Relaxed structures from a DFT study of S on Ru's site at the coherent twin boundary on (111) in Ru (Fm-3m)

They can include metastable forms and reference structures, such as a clean host or a free molecule. Learned potentials proposed many of the starting structures, and made any amorphous part.

A guest at one site (Ru191S), relaxed in r2SCAN:
192
Lattice="8.0305 -4.6364 0 0 9.2729 0 0 0 34.8831" pbc="T T T"
Ru 4.009 -2.314 0.036
Ru 6.691 -2.306 0.036
Ru 0.018 0.019 0.042
Ru 5.335 0.019 0.042
Ru 8.024 -0.004 0.034
Ru 1.315 2.339 -0.003
Ru 4.039 2.339 -0.003
Ru 6.693 2.331 0.036
Ru 5.361 4.632 0.034
Ru 1.345 6.959 0.036
Ru 2.677 4.619 0.055
Ru 7.966 -3.073 2.222
Ru 4.038 -0.804 2.224
Ru 6.686 -0.767 2.229
Ru 8.021 1.505 2.235
Ru 5.418 1.563 2.222
Ru 1.32 3.907 2.228
Ru 4.034 3.907 2.228
Ru 6.698 3.869 2.229
Ru 5.363 6.142 2.235
Ru 2.677 6.187 2.235
Ru 1.315 8.469 2.224
S 2.677 1.163 2.522
Ru 6.701 -3.868 4.406
Ru 5.36 -1.542 4.409
Ru 1.304 0.768 4.443
Ru 4.05 0.768 4.443
Ru 6.684 0.769 4.406
Ru 0.012 3.089 4.377
Ru 2.677 3.142 4.446
Ru 5.342 3.089 4.377
Ru 8.025 3.094 4.409
Ru 1.351 5.417 4.4
Ru 4.003 5.417 4.4
Ru 2.677 7.723 4.4
Ru 4.025 -2.323 6.632
Ru 6.682 -2.326 6.631
Ru 2.677 0.003 6.634
Ru 5.356 -0.017 6.617
Ru 8.027 0.005 6.636
Ru 1.347 2.312 6.628
Ru 4.007 2.312 6.628
Ru 6.702 2.31 6.631
Ru 2.677 4.604 6.596
Ru 5.357 4.641 6.636
Ru 8.028 4.62 6.617
Ru 1.329 6.95 6.632
Ru 4.017 -0.777 8.768
Ru 6.694 -0.776 8.768
Ru 0.001 1.54 8.767
Ru 2.677 1.544 8.767
Ru 5.353 1.54 8.767
Ru 1.34 3.863 8.767
Ru 4.014 3.863 8.767
Ru 6.69 3.86 8.768
Ru 0.001 6.179 8.761
Ru 2.677 6.179 8.768
Ru 5.353 6.179 8.761
Ru 1.337 8.496 8.768
Ru 6.695 -2.322 10.906
Ru 2.677 -0.005 10.904
Ru 5.355 -0.001 10.898
Ru 1.335 2.317 10.901
Ru 4.019 2.317 10.901
Ru 6.689 2.315 10.906
Ru 0.001 4.631 10.909
Ru 2.677 4.637 10.899
Ru 5.353 4.631 10.909
Ru 8.029 4.635 10.898
Ru 1.343 6.954 10.908
Ru 4.011 6.954 10.908
Ru 2.677 -1.545 13.126
Ru 5.353 -1.549 13.129
Ru 1.34 0.772 13.128
Ru 4.014 0.772 13.128
Ru 6.694 0.772 13.128
Ru 0 3.091 13.126
Ru 2.677 3.088 13.129
Ru 5.354 3.091 13.126
Ru 1.337 5.408 13.129
Ru 4.017 5.408 13.129
Ru 6.691 5.408 13.128
Ru 0.001 7.724 13.129
Ru 5.354 -3.092 15.292
Ru 4.016 -0.774 15.294
Ru 6.692 -0.774 15.294
Ru 0 1.543 15.295
Ru 2.677 1.545 15.291
Ru 5.354 1.543 15.295
Ru 1.339 3.863 15.294
Ru 4.015 3.863 15.294
Ru 6.692 3.862 15.294
Ru 0 6.181 15.292
Ru 2.677 6.181 15.295
Ru 1.338 8.499 15.294
Ru 4.016 -2.319 17.484
Ru 6.692 -2.319 17.484
Ru 0 -0.001 17.483
Ru 2.677 -0.001 17.483
Ru 5.354 -0.001 17.483
Ru 1.339 2.317 17.484
Ru 4.015 2.317 17.484
Ru 6.692 2.317 17.484
Ru 0 4.636 17.484
Ru 2.677 4.636 17.483
Ru 5.354 4.636 17.484
Ru 1.338 6.954 17.484
Ru 6.692 -3.864 19.673
Ru 5.354 -1.546 19.673
Ru 1.338 0.772 19.674
Ru 4.016 0.772 19.674
Ru 6.692 0.772 19.673
Ru -0.001 3.091 19.674
Ru 2.677 3.091 19.673
Ru 5.354 3.091 19.674
Ru 1.339 5.409 19.673
Ru 4.015 5.409 19.673
Ru 0 7.727 19.673
Ru 2.677 7.726 19.674
Ru 5.354 -3.091 21.839
Ru 1.339 -0.773 21.839
Ru 4.015 -0.773 21.839
Ru 6.692 -0.773 21.838
Ru 0 1.545 21.839
Ru 2.677 1.545 21.84
Ru 5.354 1.545 21.839
Ru 1.338 3.863 21.839
Ru 4.016 3.863 21.839
Ru 6.692 3.864 21.838
Ru 0 6.182 21.839
Ru 2.677 6.182 21.838
Ru 4.016 -2.319 24.063
Ru 6.691 -2.318 24.063
Ru 0.001 0.001 24.064
Ru 2.677 0.001 24.063
Ru 5.353 0.001 24.064
Ru 1.339 2.318 24.064
Ru 4.015 2.318 24.064
Ru 6.693 2.318 24.063
Ru 0 4.638 24.063
Ru 2.677 4.636 24.065
Ru 5.354 4.638 24.063
Ru 1.338 6.954 24.063
Ru 6.693 -3.863 26.2
Ru 2.677 -1.546 26.201
Ru 5.353 -1.544 26.199
Ru 8.03 -1.544 26.202
Ru 1.338 0.773 26.202
Ru 4.016 0.773 26.202
Ru 6.692 0.773 26.2
Ru 2.677 3.092 26.202
Ru 5.355 3.092 26.202
Ru 1.339 5.409 26.2
Ru 4.015 5.409 26.2
Ru 0.001 7.729 26.199
Ru 4.012 -2.316 28.336
Ru 6.695 -2.316 28.335
Ru 0.001 0.001 28.345
Ru 2.677 -0.002 28.336
Ru 5.353 0.001 28.345
Ru 1.336 2.32 28.335
Ru 4.018 2.32 28.335
Ru 6.689 2.32 28.335
Ru 0 4.634 28.336
Ru 2.677 4.636 28.345
Ru 5.354 4.634 28.336
Ru 1.342 6.957 28.336
Ru 5.354 -3.09 30.573
Ru 8.026 -3.089 30.556
Ru 4.018 -0.774 30.559
Ru 6.689 -0.77 30.56
Ru 2.677 1.548 30.554
Ru 5.359 1.547 30.556
Ru 1.337 3.868 30.559
Ru 4.017 3.868 30.559
Ru 6.696 3.867 30.56
Ru 0 6.183 30.573
Ru 2.677 6.179 30.557
Ru 1.336 8.499 30.559
Ru 5.355 -1.551 32.723
Ru 1.344 0.778 32.717
Ru 4.01 0.778 32.717
Ru 6.701 0.774 32.722
Ru 2.677 3.089 32.716
Ru 8.029 3.086 32.723
Ru 1.333 5.415 32.723
Ru 4.021 5.415 32.723
Ru 6.683 5.41 32.722
Ru 2.677 -1.533 32.765
Ru 0.017 3.078 32.771
Ru 5.337 3.078 32.771
Ru 2.677 -0.026 34.86

A guest at one site (Ru191S), relaxed in r2SCAN:
192
Lattice="8.0305 -4.6364 0 0 9.2729 0 0 0 34.8831" pbc="T T T"
Ru 4.013 -2.317 0.036
Ru 6.661 -2.277 0.043
Ru 2.726 0.006 0.048
Ru 5.405 -0.014 0.038
Ru 8.029 0.005 0.045
Ru 4.01 2.317 0.045
Ru 6.648 2.269 0.048
Ru 1.359 2.381 0.048
Ru 2.715 4.599 0.038
Ru 5.303 4.643 0.043
Ru 1.358 6.909 0.048
Ru 5.371 -3.101 2.215
Ru 4.012 -0.777 2.239
Ru 6.7 -0.77 2.24
Ru 2.654 1.54 2.23
Ru 5.344 1.547 2.237
Ru 8.024 1.569 2.23
Ru 1.332 3.872 2.237
Ru 4.017 3.856 2.24
Ru 2.679 6.187 2.239
Ru 8.026 -3.058 2.272
Ru 1.362 -0.786 2.287
Ru 6.661 3.851 2.272
Ru 6.698 -3.867 4.413
Ru 2.673 -1.543 4.369
Ru 5.352 -1.54 4.41
Ru 1.332 0.769 4.413
Ru 4.023 0.771 4.41
Ru 6.69 0.763 4.413
Ru 0.005 3.073 4.361
Ru 2.685 3.098 4.413
Ru 5.372 3.096 4.361
Ru 1.344 5.403 4.41
Ru 4.01 5.408 4.41
Ru 0 7.735 4.413
Ru 4.022 -2.322 6.633
Ru 6.689 -2.318 6.631
Ru 0.001 0 6.636
Ru 2.679 0.004 6.63
Ru 5.355 -0.001 6.618
Ru 1.344 2.319 6.633
Ru 4.008 2.314 6.632
Ru 6.694 2.313 6.633
Ru 0 4.645 6.632
Ru 2.678 4.636 6.618
Ru 5.352 4.64 6.631
Ru 1.336 6.951 6.63
Ru 5.355 -3.091 8.763
Ru 1.34 -0.773 8.767
Ru 4.017 -0.774 8.766
Ru 6.693 -0.772 8.766
Ru 0.001 1.546 8.768
Ru 2.678 1.545 8.763
Ru 5.354 1.545 8.767
Ru 1.339 3.864 8.767
Ru 4.015 3.863 8.766
Ru 6.692 3.863 8.768
Ru 0.001 6.181 8.763
Ru 2.678 6.182 8.766
Ru 4.015 -2.318 10.903
Ru 6.693 -2.317 10.901
Ru 0.001 0 10.903
Ru 2.678 -0.001 10.901
Ru 5.355 0 10.899
Ru 1.34 2.319 10.901
Ru 4.017 2.319 10.903
Ru 6.693 2.317 10.901
Ru 0 4.635 10.903
Ru 2.678 4.636 10.899
Ru 5.354 4.636 10.901
Ru 1.34 6.954 10.901
Ru 6.693 -3.864 13.128
Ru 2.678 -1.546 13.127
Ru 5.354 -1.546 13.128
Ru 1.339 0.773 13.128
Ru 4.017 0.773 13.128
Ru 6.694 0.772 13.128
Ru 0.001 3.09 13.127
Ru 2.678 3.09 13.128
Ru 5.355 3.091 13.127
Ru 1.339 5.408 13.128
Ru 4.016 5.41 13.128
Ru 0.001 7.727 13.128
Ru 5.354 -3.091 15.291
Ru 1.339 -0.773 15.293
Ru 4.016 -0.773 15.293
Ru 6.693 -0.773 15.293
Ru 0.001 1.545 15.293
Ru 2.678 1.545 15.291
Ru 5.354 1.545 15.293
Ru 1.339 3.864 15.293
Ru 4.016 3.863 15.293
Ru 6.693 3.863 15.293
Ru 0.001 6.181 15.291
Ru 2.678 6.181 15.293
Ru 4.016 -2.319 17.483
Ru 6.693 -2.319 17.483
Ru 0.001 0 17.483
Ru 2.678 0 17.483
Ru 5.354 0 17.483
Ru 1.339 2.318 17.483
Ru 4.016 2.318 17.483
Ru 6.693 2.318 17.483
Ru 0.001 4.636 17.483
Ru 2.677 4.636 17.483
Ru 5.355 4.636 17.483
Ru 1.339 6.954 17.483
Ru 6.693 -3.864 19.673
Ru 2.677 -1.546 19.674
Ru 5.354 -1.545 19.673
Ru 1.339 0.772 19.673
Ru 4.017 0.772 19.673
Ru 6.693 0.772 19.673
Ru 0 3.091 19.674
Ru 2.678 3.091 19.673
Ru 5.354 3.091 19.674
Ru 1.34 5.408 19.673
Ru 4.015 5.409 19.673
Ru 0.001 7.727 19.673
Ru 5.355 -3.091 21.838
Ru 1.34 -0.773 21.838
Ru 4.016 -0.774 21.838
Ru 6.694 -0.773 21.837
Ru 0.001 1.545 21.839
Ru 2.677 1.545 21.839
Ru 5.354 1.546 21.838
Ru 1.339 3.864 21.838
Ru 4.016 3.862 21.837
Ru 6.693 3.863 21.839
Ru 0 6.182 21.839
Ru 2.678 6.182 21.838
Ru 4.017 -2.319 24.062
Ru 6.692 -2.319 24.065
Ru 0 0 24.064
Ru 2.678 0.001 24.065
Ru 5.353 0 24.068
Ru 1.34 2.318 24.063
Ru 4.014 2.317 24.064
Ru 6.693 2.318 24.063
Ru 0.001 4.638 24.064
Ru 2.676 4.637 24.068
Ru 5.354 4.637 24.065
Ru 1.339 6.953 24.065
Ru 6.691 -3.863 26.199
Ru 2.678 -1.546 26.201
Ru 5.354 -1.545 26.2
Ru 1.339 0.773 26.2
Ru 4.016 0.773 26.199
Ru 6.692 0.772 26.202
Ru 0 3.091 26.201
Ru 2.677 3.091 26.202
Ru 5.354 3.091 26.201
Ru 1.339 5.409 26.199
Ru 4.015 5.409 26.2
Ru 0 7.727 26.2
Ru 4.008 -2.314 28.331
Ru 6.692 -2.313 28.336
Ru 0.001 0 28.336
Ru 2.677 -0.004 28.336
Ru 5.356 -0.002 28.346
Ru 8.029 -0.004 28.336
Ru 1.336 2.32 28.334
Ru 4.018 2.322 28.336
Ru 6.689 2.319 28.334
Ru 2.68 4.636 28.346
Ru 5.349 4.634 28.336
Ru 1.342 6.957 28.336
Ru 5.369 -3.1 30.595
Ru 1.335 -0.771 30.555
Ru 4.023 -0.771 30.557
Ru 6.692 -0.766 30.555
Ru 0.001 1.539 30.56
Ru 2.681 1.541 30.581
Ru 5.354 1.539 30.561
Ru 1.344 3.867 30.561
Ru 4.009 3.86 30.555
Ru 6.698 3.866 30.56
Ru 0.006 6.181 30.581
Ru 2.679 6.175 30.557
Ru 6.647 -3.838 32.69
Ru 8.027 -1.559 32.749
Ru 2.677 -1.545 32.727
Ru 5.343 -1.547 32.731
Ru 1.352 0.793 32.705
Ru 4.016 0.778 32.724
Ru 6.698 0.78 32.725
Ru 2.674 3.083 32.725
Ru 5.363 3.101 32.749
Ru 8.02 3.069 32.705
Ru 1.334 5.406 32.724
Ru 4.011 5.42 32.731
S 0.363 -0.209 34.718
